DFT results

| Crystal | Space group | Case | Method | Remark | WF [eV] |
|---|---|---|---|---|---|
| Pd₂Al | #62 | (001) surface plane, slab thickness = 15.6 Å | HSE03 | - | 4.4 |
| TiIrZn₂ | #216 | (110) surface plane, slab thickness = 10.8 Å | r2SCAN | doubtful: the cell's symmetry or starting geometry may have kept it from a lower structure | 4.5 |
| LaRhGa | - | (10-10) film, about 12 Å thick (on the ordered crystal's own axes), with Zr for the outermost La | HSE12s | - | 3.6 |
| Y₂RhZn₆ | #164 | (11-20) surface plane, slab thickness = 8.4 Å | HSE06 | - | 4.1 |
| Sc₈Te | #189 | (10-10) surface plane, slab thickness = 21.7 Å | HSE03 | - | 3.4 |
| ordered W₀.₂Mo₀.₈S₀.₈Se₁.₂ | - | antimony replacing selenium (site 1 of 6) in a sheet, 1/12 substitution | HISS | doubtful: the run may have ended in a false, metastable or unconverged electronic or spin state | 5.9 |
| RhCo | #164 | (10-10) surface plane, slab thickness = 6.8 Å | PBEsol | - | 4.8 |
| Ag₃Cu | #129 | (100) surface plane, slab thickness = 4.3 Å | r2SCAN+SOC | doubtful | 4.2 |
| BaMgAu₂Zn | #119 | (100) surface plane, slab thickness = 8.7 Å | r2SCAN+SOC | - | 3.3 |
| stannite Cu2HgSiTe4 | I-42m | (100) surface, 9.1 Å film | LDA | - | 4.6 |
| SrCuSn₂ | - | slab model of the (001) surface, roughly 9 Å in thickness, outermost Sn sites occupied by Pb | PBEsol+D3(BJ) | - | 3.9 |
| CoGa₂ | #70 | (010) surface plane, slab thickness = 8.7 Å | PBEsol | - | 4.6 |
| IrNiSi | #216 | (110) surface plane, slab thickness = 11.5 Å | r2SCAN | - | 5.0 |
| Ru₂PtCuAl₂ | #65 | (100) surface plane, slab thickness = 8.3 Å | HSE06 | - | 4.8 |
| Ta₃In | - | slab model of the (110) surface, roughly 7 Å in thickness, outermost In sites occupied by Mg | mBEEF | - | 4.7 |
| V4ZnGeC2 | P-6m2 | (11-20) surface, 7.3 Å film | LDA | - | 3.9 |
| YCoGe₂ | #63 | (001) surface plane, slab thickness = 8.2 Å | SOGGA | - | 4.2 |
| BaMg2AuZn | I4mm | (100) surface, 6.7 Å film | optB88-vdW | - | 3.4 |
| Fe₂Co₅Si | #55 | (100) surface plane, slab thickness = 12.0 Å | r2SCAN+rVV10 | - | 4.3 |
| MgV₂Ir₃ | #123 | (101) surface plane, slab thickness = 8.2 Å | BLYP | - | 3.6 |
| TaGeTe₄ | #36 | nanosheet, number of layers: 1 | MS-PBEl | - | 4.4 |
| RuRh₅Al₆ | #71 | (001) surface plane, slab thickness = 6.3 Å | HSE06 | doubtful | 4.7 |
| Ti₄CoAg | #123 | (110) surface plane, slab thickness = 8.3 Å | r2SCAN | - | 3.8 |
| W₂IrRh | - | slab model of the (110) surface, roughly 8 Å in thickness, outermost Rh sites occupied by Ni | PBEsol | - | 4.7 |
| In3Se | R-3m | (10-10) surface, 3.4 Å film | HISS | doubtful | 4.5 |
| zeta-V₄C₃ | - | (10-11) surface plane, slab thickness = 7.5 Å | r2SCAN | - | 4.8 |
| SrPdSb | #194 | (11-20) surface plane, slab thickness = 4.5 Å | PBEsol | - | 3.9 |
| Hf₂Nb₃C₂N₃ | #12 | (100) surface plane, slab thickness = 18.4 Å | MVS | - | 4.7 |
| Sc2RhGeSi | C2/m | (001) surface, 8.4 Å film | r2SCAN | - | 3.7 |
| calcium subnitride (Ca₂N) | - | slab model of the (11-20) surface, roughly 7 Å in thickness, outermost Ca sites occupied by Ba | LDA | - | 2.1 |
| La₃Pt₂CuIn₃ | #189 | (10-10) surface plane, slab thickness = 6.7 Å | r2SCAN+SOC | - | 2.6 |
| VAu₃ | #129 | (100) surface plane, slab thickness = 7.8 Å | r2SCAN | - | 4.7 |